slab model of the orthorhombic Pca21 ZrO₂ (001) surface (free-standing, 3 cation layers), polar axis c, 1×2 cell, with 1 × (O²⁻ added on the positive face and O²⁻ taken off on the negative face) per 53 Å² cell by LDA on r2SCAN+rVV10 geometries (remark: not checked against measurements; the bare film is only metastable; it may have no barrier to the lower form; only metastable) -> reaction energy ΔEr for placing charges on the bare slab's two surfaces (per pair, exothermic if negative) -1.907 eV
a free-standing (011) film of 12 cation layers cut from polar orthorhombic (Pca21) Hf0.5Zr0.5O2, polar axis c, Hf and Zr in alternate planes, with 1 × (OH⁻ added on the positive face and H⁺ added on the negative face) per 37 Å² cell by LDA on r2SCAN+rVV10 geometries (remark: not checked against measurements; the bare film is only metastable) -> total-energy change per pair of compensating surface charges, relative to the bare film, with H₂O consumed (negative if favored) -4.174 eV
slab model of the orthorhombic Pca21 HfO₂ (101) surface (free-standing, 8 cation layers), polar axis c, with 1 × (O replaced by NH) on each face per 36 Å² cell by r2SCAN on r2SCAN+rVV10 geometries (remark: not checked against measurements; includes the effect of the field from its faces' net charge; the bare film is only metastable; it may have no barrier to the lower form; only metastable) -> energy per O-to-NH exchange on the clean film by reaction with NH₃ and loss of H₂O (products minus reactants) 0.988 eV
freestanding (0001)-oriented film of wurtzite AlN (P63mc, 6 cation layers thick), 2×2 cell, with 3 × (Cl⁻ added on the positive face and H⁺ added on the negative face) per 33 Å² cell by r2SCAN on r2SCAN+rVV10 geometries (remark: not checked against measurements; the bare film is only metastable) -> total-energy change per pair of compensating surface charges, relative to the bare film, with HCl consumed (negative if favored) -5.212 eV
(001) slab in vacuum with 6 cation layers cleaved from bulk θ-Al₂O₃ (space group C2/m), indexed on a 11.8 × 2.9 × 5.6 Å cell, 2×1 cell, with 5 H2O taken up on each face per 34 Å² cell by PBEsol on r2SCAN+rVV10 geometries (remark: the same calculation in r2SCAN+rVV10 missed its lab check) -> ΔE per adsorbed H₂O with respect to the clean film (negative when adsorption is favored) -1.345 eV